reaction Al(N(CH3)2)2(EtCp)* → Al(N(CH3)2)(EtCp)* + N(CH3)2* on Al/Co-terminated CoAl(110)
functional: RPBE//rev-vdW-DF2
remark: this method puts whole depositions too far uphill
reaction energy (each species adsorbed separately): -0.16 eV

P segregated at the Σ5 (210)[001] symmetric tilt grain boundary in bcc Mo, one solute atom per 0.89 nm²
functional: DFT (r2SCAN)
remark: only its sign was checked against measurements
Rice-Wang change in the work of separation per solute atom (negative if embrittling) (solute at its most stable site on either fracture surface): -0.93 eV
change in the work of separation per area (solute at its most stable site on either fracture surface): -0.17 J/m²

InGaZnO4 (#10), substitutional Os on the Ga site, Ga and Zn ordered in rows, charge +2, spin 1/2, about Cs symmetry, nucleus: In with 6 O at 2.15 to 2.28 Å, 3.72 Å from the atom with the most spin
functional: hybrid DFT (HSE06)
quadrupole coupling eQVzz/h of ¹¹⁵In: 202 MHz
field-gradient asymmetry η: 0.51
net spin on the atom (in its Voronoi cell): 0.000 electrons

one Ti-for-Si substitution 6.1 Å deep in CoSi2(111) with Si termination
functional: rev-vdW-DF2
remark: this method missed its lab check on pure metals; the thin clean slab is slightly more stable with its upper planes slid
substitution energy (Ti taken from solid Ti, Si returned to solid Si): -0.24 eV

amorphous Si3N4 film surface with NH2 and NH site densities of 4.3 and 4.3 nm⁻², respectively, reaction [C2F3O2]* + Ru(EtCp)2 → EtCp* + [C2F3O2]Ru(EtCp) (Ru(EtCp)2 = bis(ethylcyclopentadienyl)ruthenium) at a full inhibitor layer of CF3COOH (bound by CF3COOH + NH2* → C2O2F3* + NH3; 3.4 per nm²), less one molecule per cell,, 1.16 nm² cell
functional: r2SCAN+rVV10
remark: not checked against measurements; from a constrained structure, not a true saddle; its edge-sharing tetrahedra may be unusually reactive; one patch of a glass that a learned potential made; the slab has a lower form
transition-state energy (relative to the separated reactants): 4.14 eV
activation barrier (from the adsorbed state): 5.05 eV

SiF2I* on the Si-terminated RhSi(011) surface (MnP structure type, axes b < a < c)
functional: rev-vdW-DF2
remark: some starts fell apart, so it may be short-lived
net Bader charge on the adsorbate: 0.00 e
work function change on adsorption (one adsorbate per 1.58 nm²): 0.16 eV
highest harmonic wavenumber of the adsorbate: 821 cm-1

gaseous SiH3Ph, name: phenylsilane
functional: binary-encounter-Bethe (BEB) theory on Hartree-Fock orbitals with an ωB97M-V threshold
remark: not checked against measurements
electron-impact ionization rate coefficient (Maxwellian electrons, kT = 2 eV): 5.2e-16 m³/s
electron-impact ionization rate coefficient (Maxwellian electrons, kT = 3 eV): 3.8e-15 m³/s
electron-impact ionization rate coefficient (Maxwellian electrons, kT = 5 eV): 2.3e-14 m³/s
electron-impact ionization rate coefficient (Maxwellian electrons, kT = 10 eV): 1.2e-13 m³/s

a-HfO2 functionalized with OH at 6.7 groups/nm², C atom (bonded to H, N and 2 C; one of 2 alike) of intact adsorbed SiH3(NiPr2), coverage 0.84 per nm²
functional: r2SCAN ΔSCF on r2SCAN+rVV10 geometries
remark: its lab check passed, but had no case like this; one small patch, and a learned potential made the glass
core-level C 1s binding energy (from the vacuum level of the adsorbate-free surface, calibrated to one measured line): 290.55 eV